Computed values

Within r2SCAN, ZnAl2ZrN4 (Pm) is found to have a mean electron effective mass of 0.36 m_e.
Na2Li3F5 (I4/mmm) (+3% biaxial strain in the (001) plane) was studied in PW91, where its mean electron effective mass equals 0.79 m_e.
Within PBE, CsLaSeTe (Pmm2) is found to have a mean electron effective mass of 0.61 m_e.
MgZn2O3 (P3m1) (at 16 GPa) was studied in r2SCAN, where its mean electron effective mass equals 0.26 m_e.
SnPbSi2O8 (Pm) (cell parameters taken from SnGeSi2O8) was studied in PBEsol, where its mean electron effective mass equals 0.40 m_e.
In3Ga2P5 (R3m) was studied in LDA, where its mean electron effective mass equals 0.07 m_e.
Within optB88-vdW, CaHfTa2O8 (P2) (uniaxially strained by -1.6% along [001]) (remark: doubtful) is found to have a mean electron effective mass of 1.46 m_e.
GaAl2PAs2 (Cm) (under biaxial strain of -2.25% in the (001) plane, other dimensions fixed) was studied in r2SCAN, where its mean electron effective mass equals 0.33 m_e.
NaSnP (P63mc) (under biaxial strain of +2% in the (10-10) plane) was studied in RPBE, where its mean electron effective mass equals 0.28 m_e.
WMo3Te8 (Pmm2) (under biaxial strain of -0.8% in the (010) plane) was studied in rev-vdW-DF2 (remark: doubtful), where its mean electron effective mass equals 0.46 m_e.
high quartz (SiO2) was studied in PBE, where its mean electron effective mass equals 0.52 m_e. When SiO2 (amorphous) is measured, the electron mass is 0.5 m_e (film, tunnelling effective mass, thermally grown thin oxide, Fowler-Nordheim tunnelling).
Within PBE, Pb2TiHfO6 (Pmm2) (remark: doubtful) is found to have a mean electron effective mass of 1.20 m_e.
Within PBE, Lu2GaAlO6 (Cm) is found to have a mean electron effective mass of 0.38 m_e.
14H-SiC (P3m1) (-3.6% biaxial strain in the (0001) plane) was studied in WC, where its mean electron effective mass equals 0.51 m_e. In the lab, unstrained SiC (phase not stated) shows an electron mass of 0.6 m_e.
Within PBE+D3(BJ), kyawthuite (BiSbO4) (C2/c) (+3.6% shear strain between [010] and [001]) is found to have a mean electron effective mass of 0.72 m_e.
Within PBE, SnCdO2 (P4mm) (at 6 GPa) (remark: doubtful: the gap is so narrow that the bands may be inverted) is found to have a mean electron effective mass of 0.35 m_e.
Within r2SCAN, Li3GaAs2Mo2O14 (P-1) (remark: doubtful) is found to have a mean electron effective mass of 2.92 m_e.
Within PBEsol, YSc4InN6 (Cm) is found to have a mean electron effective mass of 0.27 m_e.
Cu2InGaO4 (P-3m1) was studied in PBEsol, where its mean electron effective mass equals 0.46 m_e.
Within PBE, Y2CdS4 (I-42d) is found to have a mean electron effective mass of 0.41 m_e.
Within LDA, SnZnSSe (P3m1) (remark: doubtful: the gap is so narrow that the bands may be inverted) is found to have a mean electron effective mass of 0.36 m_e.
Within LDA, a 2D form of SnGeBi4S8 is found to have a mean electron effective mass of 0.15 m_e.
Within PBEsol, Pb2SnTiO6 (Amm2) is found to have a mean electron effective mass of 0.36 m_e.
Within PBE, CdMnTi2O6 (R-3) (100% unlike-species pairs, R-3 ordering) is found to have a mean electron effective mass of 2.87 m_e.
GaAlO3 (I4/mcm) was studied in LDA, where its mean electron effective mass equals 0.18 m_e.
Within PBEsol, HfSnS2Se2 (P3m1) (under biaxial strain of -3% in the (0001) plane) is found to have a mean electron effective mass of 0.39 m_e.
Within r2SCAN+D3(BJ), WMo3S6Se2 (Pm) (-0.5% uniaxial strain along [010]) (remark: doubtful) is found to have a mean electron effective mass of 0.68 m_e.
Within PBEsol, LiNbO3 (C2/m) (uniaxially strained by +0.8% along [010]) (remark: doubtful: the result may have an error that comes from the set-up or the analysis) is found to have a mean electron effective mass of 4.07 m_e.
Within r2SCAN+D3(BJ), SnSiO4 (Cmmm) is found to have a mean electron effective mass of 0.30 m_e.
TiSiO4 (Cmmm) was studied in mBJ, where its mean electron effective mass equals 1.09 m_e.
Within rSCAN, Al4P3As (I-42m) (under biaxial strain of +1% in the (001) plane) (remark: doubtful) is found to have a mean electron effective mass of 0.31 m_e.
Within PBEsol, Cd4ZnHgTe6 (Pm) (uniaxial ε_[010] = +2.25%, ε_⊥ = 0) (remark: doubtful: the gap is so narrow that the bands may be inverted) is found to have a mean electron effective mass of 0.03 m_e.